Within B2GP-PLYP-D3(BJ)//ωB97X-D3(BJ), the gas-phase dissociation AlH3(NHMe2) → AlH2(NHMe2) + H (remark: not checked against measurements) is found to have a bond dissociation energy at 0 K of 3.68 eV.